Computed values

Q: What does r²SCAN with HSE06 band edges give for interstitial P (P(i)) in C-type scandium oxide (remark: a lower state may be missing; the guest may have taken a host atom's site)?
A: The zero phonon line (hole capture at charge -3) is 4.06 eV, the relaxation energy (hole capture at charge -3) is 1.04 eV and the emission width at 300 K (hole capture at charge -3) is 0.64 eV.

Q: What does r²SCAN with HSE06 band edges give for interstitial Si (Si(i)) in zinc-blende gallium arsenide in F-43m (remark: a lower state may be missing; the guest may have taken a host atom's site)?
A: The zero phonon line (hole capture at charge 0) is 0.71 eV and the relaxation energy (hole capture at charge 0) is 0.69 eV.

Q: What does HSE06 hybrid DFT give for vanadium (V, which isn't a vacancy) on C's site in C in Fd-3m (remark: this method missed its lab check on levels)?
A: The zero phonon line (hole capture at charge -1) is 3.00 eV, the relaxation energy (hole capture at charge -1) is 0.07 eV, the emission peak if radiative (hole capture at charge -1) is 2.93 eV and the emission width at 300 K (hole capture at charge -1) is 0.14 eV.

Task: estimate the HSE06 hybrid DFT result for substitutional Cl (ClSi) in diamond cubic silicon.
Answer: zero phonon line (hole capture at charge 0) 0.80 eV

Task: estimate the HSE06 hybrid DFT result for Ba on the Ga site (BaGa) in hexagonal gallium nitride (remark: not checked against measurements).
Answer: zero phonon line (electron capture at charge 0) 2.20 eV, relaxation energy (electron capture at charge 0) 0.67 eV, mean phonon energy (electron capture at charge 0) 51 meV, lower bound on the Huang Rhys factor (electron capture at charge 0) 13.2, classical barrier to nonradiative capture (electron capture at charge 0) 0.86 eV and emission peak if radiative (electron capture at charge 0) 1.52 eV

Q: What does HSE06 hybrid DFT give for Cu substituting for B in zinc blende BAs (remark: this method missed its lab check on levels)?
A: The zero phonon line (electron capture at charge -1) is 0.62 eV, the relaxation energy (electron capture at charge -1) is 0.18 eV, the mean phonon energy (electron capture at charge -1) is 60 meV, the lower bound on the Huang Rhys factor (electron capture at charge -1) is 3.0, the classical barrier to nonradiative capture (electron capture at charge -1) is 0.28 eV and the emission peak if radiative (electron capture at charge -1) is 0.44 eV.

Task: estimate the DD-RSH-CAM result for Mn on the Ge site (MnGe) in zinc-blende Ge0.5Si0.5 (remark: this method missed its lab check on levels).
Answer: zero phonon line (electron capture at charge 0) 0.57 eV

Q: What does r²SCAN+rVV10 with HSE06 band edges give for Rh on the B site (RhB) in hexagonal boron nitride?
A: The zero phonon line (hole capture at charge -1) is 3.77 eV, the relaxation energy (hole capture at charge -1) is 0.58 eV, the mean phonon energy (hole capture at charge -1) is 97 meV, the lower bound on the Huang Rhys factor (hole capture at charge -1) is 6.0, the classical barrier to nonradiative capture (hole capture at charge -1) is 4.34 eV and the emission width at 300 K (hole capture at charge -1) is 0.58 eV.

Q: What does DD-RSH-CAM give for interstitial Fe (Fe(i)) in monoclinic hafnium oxide (remark: a lower state may be missing; this method missed its lab check on levels)?
A: The zero phonon line (hole capture at charge +1) is 4.90 eV, the relaxation energy (hole capture at charge +1) is 0.94 eV, the mean phonon energy (hole capture at charge +1) is 63 meV, the lower bound on the Huang Rhys factor (hole capture at charge +1) is 15.0, the classical barrier to nonradiative capture (hole capture at charge +1) is 4.15 eV and the emission peak if radiative (hole capture at charge +1) is 3.96 eV.

Task: estimate the HSE06 hybrid DFT result for interstitial Mn (Mn(i)) in wurtzite zinc oxide (remark: a lower state may be missing; this method missed its lab check on levels).
Answer: zero phonon line (electron capture at charge +3) 2.17 eV, relaxation energy (electron capture at charge +3) 1.51 eV, mean phonon energy (electron capture at charge +3) 55 meV, lower bound on the Huang Rhys factor (electron capture at charge +3) 27.4 and classical barrier to nonradiative capture (electron capture at charge +3) 0.07 eV

Task: estimate the HSE06 hybrid DFT result for interstitial Cr in HfZrO4 in Cmmm (remark: a lower state may be missing; this method missed its lab check on levels).
Answer: zero phonon line (hole capture at charge +2) 3.60 eV, relaxation energy (hole capture at charge +2) 1.15 eV, mean phonon energy (hole capture at charge +2) 63 meV, lower bound on the Huang Rhys factor (hole capture at charge +2) 18.4, classical barrier to nonradiative capture (hole capture at charge +2) 1.29 eV and emission peak if radiative (hole capture at charge +2) 2.44 eV

Q: What does r²SCAN with HSE06 band edges + a polaron self-interaction correction give for Ca on the Zr site (CaZr) in ferroelectric orthorhombic zirconia (remark: a charge may not be stable)?
A: The zero phonon line (electron capture at charge -1) is 4.48 eV, the relaxation energy (electron capture at charge -1) is 1.11 eV, the mean phonon energy (electron capture at charge -1) is 55 meV, the lower bound on the Huang Rhys factor (electron capture at charge -1) is 20.1, the classical barrier to nonradiative capture (electron capture at charge -1) is 2.55 eV and the emission width at 300 K (electron capture at charge -1) is 0.66 eV.